compound	symmetry	method	remark	magnetic moment [Bohr magnetons per atom]
WGe	P213	r2SCAN meta-GGA	-	0.00
In3PS3	P3m1, #156	r2SCAN+rVV10	-	0.00
titanium rhodium germanide (TiRhGe)	Ima2, #46	r2SCAN meta-GGA	-	0.18
Ca-Ag-In compound CaAg5In	Pnma, #62	r2SCAN meta-GGA	-	0.00
iridium tungsten nitride (Ir7WN16)	P1, #1	r2SCAN meta-GGA	the magnetic order is undecided	0.04
Mg2CdTe3	Cmc21	r2SCAN+rVV10	-	0.00
Ag2HgSSnTe3	P1, #1	r2SCAN+rVV10	-	0.00
tin oxide (Sn3O4)	P21/c, #14	HSE06 hybrid DFT	-	0.00